DFT results

LaAg₉Zn₃ (P-1, triclinic), neutral Zn interstitial, 26-atom supercell, elemental reference states
functional: HSE06
remark: doubtful: it includes the strain energy of another functional's geometry
defect formation energy: 1.49 eV